Simulation summary

| compound | space group | case | theory | result |
|---|---|---|---|---|
| Cd1 Hg2 S4 Zn1 | #8 | [100] axis strained uniaxially by -1% | r2SCAN | lowest optical phonon at the zone centre (negative if imaginary) 19.49 cm⁻¹ |
| As7 P5 Ru3 | #1 | - | HSE06 | calculated band gap 1.45 eV |
| LaCuSb | P63/mmc | - | r2SCAN | density of states within about 0.2 eV of the Fermi level 0.771 states/eV per atom; Drude plasma energy (mean over directions) 3.141 eV; Drude plasma energy (in the basal plane) 3.414 eV; Drude plasma energy (along c) 2.506 eV; resistivity times mean free path, ρλ (mean over directions) 17.55 10⁻¹⁶ Ω m²; resistivity times mean free path, ρλ (in the basal plane) 15.89 10⁻¹⁶ Ω m² |
| Ge1 Ru2 | #71 | - | OFR2 | density of states within about 0.4 eV of the Fermi level 0.966 states/eV per atom |